Q: What does r2SCAN meta-GGA give for K5SiN3 [P-1]?
A: The mean atomic volume is 37.4 Å3/atom.

Task: estimate the r2SCAN+U result for MnBe4O5 [R3m, no. 160].
Answer: G 118 GPa and elastic modulus 294 GPa

Q: What does r2SCAN+rVV10 give for Sr2Sb [I4/mmm, no. 139]?
A: The E_f is -1.06 eV per atom.

Task: estimate the r2SCAN+U result for Cr2Ca3O7 [Cmc21, no. 36].
Answer: bulk modulus K 164 GPa

Task: estimate the r2SCAN+U+rVV10 result for CrSi2O5 [C2/m, no. 12].
Answer: G 23 GPa and elastic modulus 56 GPa

Q: What does r2SCAN meta-GGA give for cubic antiperovskite Mg3PN?
A: The bulk modulus K is 100 GPa.

Task: estimate the r2SCAN meta-GGA result for Ru12Er2Sr3O36 [R-3m, no. 166].
Answer: G 47 GPa and elastic modulus 124 GPa

Task: estimate the HSE06 hybrid DFT result for SiTeS [I212121].
Answer: calculated smallest direct band-gap energy Eg,dir 1.82 eV